SiHF2(SiH3) + HOCl → HCl + SiHF2(OSiH3) (in water), in pure water, 1 M undissociated molecules, continuum solvation only / r2SCAN-D4/SMD//B3LYP-D4 (remark: checked against only a few measurements) / Δ_rG(25 °C): -460.6 kJ/mol
tungsten monocarbide (space group P-6m2), Ir_{C} defect / optB86b-vdW on r2SCAN geometries (remark: not checked against measurements) / solution energy of Ir relative to bulk Ir and diamond: 7.98 eV
carborundum (space group P63mc), Cr substituting for Si at the 30° Si-core basal Shockley partial, 4H polytype, Burgers vector 1/3⟨1-100⟩, line along ⟨11-20⟩, glide plane (0001), core structure: glide set, with its core atoms paired along the line, one defect per 12.3 Å of line / DFT-r2SCAN (remark: not checked against measurements) / Fermi level above the bulk VBM at which the defect at the core changes between charge states 0 and -1: 1.76 eV / charge transition level ε(0/-1) in the bulk, relative to the VBM: 2.19 eV
atomic H adsorbed on Al/Ir-terminated IrAl(110) precovered with 4.9 I per nm², 1.02 nm² cell / optB88-vdW//rev-vdW-DF2 (remark: the same calculation in rev-vdW-DF2 missed its lab check on clean surfaces) / ΔE_f (vs. H2(g)): -0.32 eV / change in adsorption energy relative to the clean surface (positive = weaker binding): 0.25 eV
cyclo[CH2CH2CH2CHCH]* on D0₂₃-ZrAl3(110), Al termination / detailed balance with unit sticking on r2SCAN+rVV10//rev-vdW-DF2 (remark: the same calculation in rev-vdW-DF2 missed its lab check on binding energies) / lg(k_des/s⁻¹) at T = 200 °C: 7.5 / lg(k_des/s⁻¹) at T = 300 °C: 9.3 / lg(k_des/s⁻¹) at T = 400 °C: 10.4
the gas-phase reaction HfCpCl3 + Si(OH)3(Si(OH)3) → Hf(Si(OH)3)Cl3 + Si(OH)3(cyclo[CHCHCHCHCH]), second reactant: a molecular model of an oxygen vacancy, which is an Si-Si bond; surface modeled: silica / ωB97X-D3(BJ) / distance between the Hf and C atoms of the reacting bond in the first reactant: 2.47 Å / MBO of the reacting Hf–C bond in reactant 1: 1.82 / first reactant's Hirshfeld charge on hafnium: 0.56 e / Si-Si bond length (reacting bond, second reactant): 2.32 Å / order of the reacting silicon-silicon bond in the second reactant from Mayer analysis: 0.88 / Hirshfeld charge q(Si) at the reaction centre of the second reactant: 0.42 e
clean Si(001)-2×1, band of the Si-H stretch of SiH bonded to three Si (one mode per cell) at the reacting site after the step Si2H6(g) → Si2H5* + H* (at neighbouring atoms of two dimers in one row (bare Si and bare Ge)), 2.4 nm² cell / r2SCAN+rVV10 (remark: not checked against measurements; the product may have lower forms) / infrared intensity per cell for polarization perpendicular to the surface: 10 km/mol
oxidation of the Ge-Ge bond in the Ge(GeH3)2(OH)-GeH3 cluster (a model for germanium) by CH3C(O)OOH in the presence of HF in aqueous medium, 3 additional explicit water molecules, 1 M preassociated etchant, stepwise oxidation / ωB97M-V/SMD//B3LYP-D4 (remark: this method missed its lab check; probably too high, as this functional overestimates saddles with a long O-O bond; ωB97M-V's barriers for Ge and SiGe are far above those from measured etch rates) / gas-phase electronic contribution to the activation free energy at 25 °C: 102.5 kJ/mol / solvation contribution to the Gibbs free energy of activation (implicit solvent, 25 °C): -49.2 kJ/mol / ΔZPVE term in ΔG‡ (25 °C): -1.6 kJ/mol / thermal correction to ΔH‡ at 25 °C (ZPE not included): 7.3 kJ/mol / entropic contribution (−TΔS‡) to the Gibbs free energy of activation at 25 °C: 41.8 kJ/mol
aluminium nitride, Be_{Al}-B_{Al} associate, lowest-energy configuration for each charge state / DFT-HSE06 (remark: not checked against measurements) / (0/-) defect level above the top of the valence band: 1.47 eV / pressure coefficient of ε(0/-1) − E_V: -16 meV/GPa / shift per unit pressure of the (0/-1) trap depth measured from the conduction band edge, E_C − E_T: 60 meV/GPa
CH2CH2OH(ads) on Ru(0001) at a preadsorbed TMM coverage of 2.9 nm⁻², 1.02 nm² cell, tmm: trimethylenemethane / r2SCAN+rVV10//rev-vdW-DF2 (remark: the same calculation in rev-vdW-DF2 missed its lab check on clean surfaces) / reaction energy to form it from the gases CH4, H2O and H2: 2.12 eV / change in adsorption energy relative to the clean surface (positive = weaker binding): 0.95 eV
surface-hydroxylated anatase TiO2(001) (4.7 OH_t/nm²), F atom (bonded to Si; one of 2 alike) of intact adsorbed SiF4, surface coverage 0.78 nm⁻² / HSE06 ΔSCF on r2SCAN+rVV10 geometries (remark: its lab check passed, but had no case like this; the real surface's full reconstruction is left out) / binding energy E_b of the fluorine 1s level with respect to the vacuum level of the surface without adsorbates (calibrated to one measured line): 692.14 eV
monoclinic hafnium dioxide (space group P21/c), Ta_{Hf}-C_{O} associate, charge 0, spin 1/2, on the O site with 4 Hf at a mean 2.20 Å, about C1 symmetry, nucleus: C with 1 Ta at 2.03 Å and 3 Hf at 2.25 to 2.34 Å, part of the defect and with the most spin / PBEsol on HSE06 geometries (remark: this charge is never the stable one) / ¹³C Fermi contact term a: 31.3 MHz / anisotropic ¹³C HFC A_aniso (A∥ = A_iso + 2A_aniso): 52.1 MHz / Voronoi spin population of the atom: 0.628 electrons